First-principles data

Q: What does r2SCAN give for one impact of a neutral 25 eV Ar atom on β-Si3N4(0001) with 6.0 nm⁻² surface Si–H species and 6.0 nm⁻² NH (normal incidence, b(H) = 0.10 Å and b(N) = 0.53 Å, with H 0.6 Å above and N 0.2 Å below the top, Ts = 0 K, taken at maximum projectile force) (remark: not checked against measurements; one trajectory, not a mean)?
A: The E_pot relative to the resting slab plus the isolated projectile is 10.50 eV.

Task: estimate the PBEsol on r2SCAN geometries result for one impact of a neutral 25 eV Ne atom on p(2×2)-reconstructed clean Si(100) with buckled dimers (0 K slab, normal-incidence trajectory whose line lies 1.79 Å from one Si at the top and 0.84 Å from another Si 1.4 Å under the top, taken at the projectile's force maximum) (remark: not checked against measurements; one trajectory, not a mean).
Answer: E_pot relative to the resting slab plus the isolated projectile 8.20 eV